First-principles data

With ωB97M-V/SMD//B3LYP-D4, we obtain for the aqueous reaction HfF$_{3}$-OSi(OH)$_{3}$ + H$_{3}$PO$_{4}$ (Hf–O cleavage, Hf silicate cluster model) (explicit solvation by 3 further H2O, 1 mol dm⁻³ etchant, mechanism in which the metal first coordinates the new ligand) (remark: this method missed its lab check; no saddle was found, so a constrained structure stands in for it; includes the metal's uptake of water; the metal may hold too few waters; forms with a further bridge, which can be much lower, were left out) an electronic energy of TS1 (Hf–O bond formation) relative to the isolated reactants of -109.4 kJ/mol and an electronic energy of the fourth transition state (Hf–O bond breaking) with respect to the isolated reactants of -114.2 kJ/mol.
Calculations on the aqueous cleavage of the Si-O bond of Si(OH)2-O in the ring Si(OH)2O(SiH2O)3 (a cluster model of SiO2) by H3PO4 (1 M etchant, 3 more waters treated explicitly, associative channel) with ωB97M-V/C-PCM//B3LYP-D4 (remark: this method missed its lab check; the change with temperature is unreliable) yield a per-bond log10 TST rate (rate in s⁻¹) for 1 M etchant at T = 80 °C of -0.5 and a per-bond log10 TST rate (rate in s⁻¹) for 1 M etchant at T = 160 °C of -0.2.
With HSE06 ΔSCF, we obtain for a Si atom (bonded to 2 O at 1.64 to 1.65 Å and 2 Si at 2.37 to 2.41 Å; 2.9 Å from the defect's centre; 0.6 Å into the Si from the interface) at interstitial H (charge +1; 1.7 Å into the amorphous Si4O5N2 from the interface) in a stack of (001)Si/Si$_{4}$O$_{5}$N$_{2}$ structure (remark: atoms' shifts narrowly missed their lab check; one small model of the interface; the frozen core made Si's shifts 12% too large in test molecules) a Si 2p binding energy minus its mean over interior atoms of the silicon without the defect of 2.48 eV.
Calculations on CaAu$_{5}$ (space group #216) with r2SCAN meta-GGA yield a cell parameter a of 7.796 Å. Experiment gives CaAu5 (F-43m) a = 7.747 Å (C15b).
With transition-state theory on optB88-vdW//r²SCAN+rVV10, we obtain for the reaction Mo(CO)6 → Mo(CO)5* + CO* at a full inhibitor layer of butanal (bound by butanal → C4H7O* + ½ H2; 5.9 per nm²), less one molecule per cell, on bare molybdenum(110) (1.54 nm² supercell, gas pressure 10 Pa) (remark: not checked against measurements; with estimated vibrations) a log10(net TOF / s⁻¹) at 150 °C, without competing reactions of -18.6, a log10(net TOF / s⁻¹) at 250 °C, without competing reactions of -15.7 and a log10(net TOF / s⁻¹) at 350 °C, without competing reactions of -13.8.
With r²SCAN-D4//ωB97X-D3(BJ), we obtain for the gas-phase ligand exchange PtCl2(CO)2 + SiH2Cl2 → PtHCl(CO)2 + SiHCl3 (remark: not checked against measurements) an activation enthalpy ΔH‡ at 298 K for the singlet pathway from isolated reactants of 97.1 kJ/mol.
Calculations on a free pair of neutral cesium and mercury atoms (lowest state found, V(r)/(Z_1Z_2e²/4πε_0r)) with scalar-relativistic r²SCAN (remark: not checked against measurements) yield a φ(r = 0.4 Å) of 0.0582, a φ(r = 0.45 Å) of 0.0459, a φ(r = 0.5 Å) of 0.0371, a φ(r = 0.6 Å) of 0.0249, a φ(r = 0.7 Å) of 0.0169 and a φ(r = 0.8 Å) of 0.0118.
With r²SCAN+rVV10, we obtain for the reaction H* + H* → H2(g) (recombinative desorption) at neighbouring atoms of two dimers in one row (Si-H and Ge-H) on H-covered Si(001)-2×1 (surface cell area 2.36 nm²) (remark: this method missed its lab check on barriers) a forward activation energy of 2.01 eV, an E$_{a}$,rev (from adsorbed products) of 0.04 eV and an overall energy barrier including desorption (largest rise from any state to a later one) of 2.01 eV.
With ωB97X-D3(BJ), we obtain for gaseous GeBr2⁻ (doublet, anion of: dibromogermylene) an energy of zero-point vibrations of 0.034 eV.
Calculations on gaseous SnCl2(C2H4) with PBE0-D3(BJ) yield a magnitude of the dipole moment of 4.10 D, a highest occupied molecular orbital (HOMO) energy of -7.47 eV, a calculated E$_{LUMO}$ − E$_{HOMO}$ of 5.27 eV, a zero-point correction of 144.1 kJ/mol, a standard molar entropy S°_m(298 K) of 400 J/(mol K) and an ω of the strongest IR band (harmonic) of 1034 cm-1.
With rev-vdW-DF2, we obtain for an ordered monolayer of the sulfonic acid C4H10O3S (R-SO3H → RSO3* + ½ H2, R = butyl) on (110) face of bare tungsten (3.54 molecules/nm², 1 per cell) (remark: this kind of calculation missed its lab check) a ML thickness (top atom of uncoated substrate to top atom of film, leaving out H) of 5.9 Å.
Calculations on the gas-phase dissociative ionization e⁻ + MoCp(allyl)(CO) → MoCp(allyl) + CO⁺ + 2 e⁻ with PBE0-D3(BJ)//ωB97X-D3(BJ) (remark: not checked against measurements; a ground state's spin is unsure) yield a 0 K thermochemical threshold energy of 16.02 eV.
With HSE06 (partly with r²SCAN force constants) + T-matrix and Boltzmann transport, we obtain for Sn-site Mo (MoSn) in rutile stannic oxide (1E20 defects/cc, defect charge +2, free-carrier scattering off) (remark: the same calculation in r2SCAN missed its lab check on dopants that give free carriers; the defect's scattering is probably a little low; the change in the bonds probably reaches beyond the atoms calculated) a ⟨τ$_{ph}$-def⁻¹⟩ at 1.5 THz of 6.6 ns⁻¹, a ⟨τ$_{ph}$-def⁻¹⟩ at 2 THz of 27 ns⁻¹, a ⟨τ$_{ph}$-def⁻¹⟩ at 3 THz of 84 ns⁻¹, a ⟨τ$_{ph}$-def⁻¹⟩ at 4 THz of 77 ns⁻¹, a ⟨τ$_{ph}$-def⁻¹⟩ at 6 THz of 74 ns⁻¹ and a ⟨τ$_{ph}$-def⁻¹⟩ at 8 THz of 120 ns⁻¹.
Calculations on Au/1H-MoS$_{2}$ free-standing monolayer with a four-S vacancy cluster made of two adjacent empty columns (one Au atom) with r²SCAN+rVV10 (remark: not checked against measurements; leaving the opening costs more) yield a through-sheet diffusion barrier from where the atom lands of 2.31 eV.
With PBEsol ΔSCF on r²SCAN+rVV10 geometries, we obtain for a surface Cu atom (bonded to 9 Cu, and to N of the adsorbate; 0.1 Å above the adsorbate-free surface's top heavy atom; one of 2 alike) beside intact adsorbed N2H4 on bare Cu(111) (coverage 1.14 per nm²) an E$_{B}$(Cu 2p3/2) (E$_{F}$ = 0, calibrated to one experimental line) of 932.55 eV and a Cu 2p3/2 BE shift from the substrate signal of -0.26 eV.
Calculations on a free-standing (001) film of 6 cation layers cut from polar orthorhombic (Pca21) HfO2 (polar axis c, in-plane lattice relaxed, with areas as cut, with 1 × (OH⁻ added on the positive face and H⁺ added on the negative face) per 26 Å² cell) with r²SCAN on r²SCAN+rVV10 geometries (remark: not checked against measurements) yield a surface formation energy (mean of both faces, relative to the crystal and free H2O at 0 K) of 1.32 J m-2, a ΔE vs. bulk m-phase (P21/c) and free H$_{2}$O at 0 K of 422.9 meV per cation and an E$_{rel}$ of the parent crystal (reference: bulk monoclinic P21/c) of 61.7 meV per cation.
Calculations on a free pair of neutral sodium and rhodium atoms (lowest-energy electronic solution found, vs. two non-interacting atoms) with scalar-relativistic r²SCAN (remark: not checked against measurements) yield a V(r = 0.5 Å) of 968.4 eV, a V(r = 0.6 Å) of 538.9 eV, a V(r = 0.7 Å) of 320.1 eV, a V(r = 0.8 Å) of 199.9 eV, a V(r = 0.9 Å) of 127.5 eV and a V(r = 1 Å) of 81.23 eV.
With r²SCAN+rVV10, we obtain for polar orthorhombic (Pca21) ZrO2 with Al on 6.25% of the cation sites, Y on 6.25% of the cation sites and compensating vacancies on 3.12% of the O sites (stress-free, one quasi-random Zr28Al2Y2O62 cell, single domain, axis 1 the long one and 3 along the polarization as counted from fluorite) (remark: not checked against measurements; a more distorted form of the stress-free polar phase is lower) an elastic stiffness C$_{11}$ of 304 GPa, an elastic stiffness C$_{22}$ of 363 GPa, an elastic stiffness C$_{33}$ of 343 GPa, an elastic stiffness C$_{23}$ of 122 GPa, an elastic stiffness C$_{13}$ of 100 GPa and an elastic stiffness C$_{12}$ of 131 GPa.
With r²SCAN on r²SCAN+rVV10 geometries, we obtain for a C atom (bonded to H and 2 C; one of 3 alike) of intact adsorbed pyridine on bare NiAl(110) (coverage 1.08 per nm²) (remark: a charge-transfer final state, so the main line may lie higher) a Bader charge of C with the core hole (hole charge included) of -1.26 e and a Bader electrons gained by the adsorbate upon core-hole creation (overestimates the charge transfer) of 0.88.
With PBEsol on HSE06 geometries, we obtain for Si-site Mg next to H in an interstitial position (Mg$_{\mathrm{Si}}$–H$_{\mathrm{i}}$) in β-trisilicon tetranitride (space group #176) (0 charge state, S = 1/2, symmetry close to Cs) a total spin population on the H atoms of 0.00 electrons, a total spin population on the Mg atoms of 0.00 electrons, a total spin population on the N atoms of 0.99 electrons and a total spin population on the Si atoms of 0.01 electrons.
With RPBE on rescaled rev-vdW-DF2 geometries, we obtain for TiAl(110) (γ phase, Al termination) with Ge on one top-plane Al site (Miller indices refer to the four-atom cell) (remark: the same calculation in rev-vdW-DF2 missed its lab check on pure metals) a substitution energy of Ge for Al relative to bulk Ge and bulk Al of -0.57 eV and a seg. energy (ref. like site at depth 5.5 Å, negative favors this site) of -0.42 eV.
With B2GP-PLYP-D3(BJ)//ωB97X-D3(BJ), we obtain for Cl⁻ formation from gaseous InHFCl by electron-induced ion-pair dissociation, leaving InHF⁺ (remark: not checked against measurements) a 0 K thermochemical threshold energy of 8.04 eV.
With r²SCAN-D4//ωB97X-D3(BJ), we obtain for the gas-phase DEA reaction SiF$_{3}$(O$_{2}$CH) + e⁻ → SiF$_{2}$(O$_{2}$CH) + F⁻ (remark: not checked against measurements) a 0 K thermochemical threshold energy of 3.38 eV.
Calculations on polar orthorhombic (Pca21) ZrO2 ((111) film at +1% biaxial strain, uniform polarization reversal with the polar and spacer layers swapping roles) with r2SCAN meta-GGA (remark: the same calculation in r2SCAN+rVV10 missed its lab check; real films switch at far lower fields) yield an intrinsic E$_{c}$ from the steepest slope of the path (forward) of 9.6 MV/cm and an intrinsic E$_{c}$ from the steepest slope of the path (backward) of 9.6 MV/cm.